Simulation summary

1. monoclinic FeNbO4 in P2/c, V(Fe) (q = 0) center, 24-atom cell, from the pure elements: PBEsol energy of formation 3.84 eV